Calculated properties

According to hybrid DFT (HSE06), a Ga interstitial in perovskite GaO3Y (Pnma, #62) (remark: further charges may be stable) has an ε(3+/2+) − E_v of 3.92 eV, an E_c − ε(3+/2+) of 1.90 eV, an ε(2+/1+) − E_v of 4.97 eV and an E_c − ε(2+/1+) of 0.85 eV.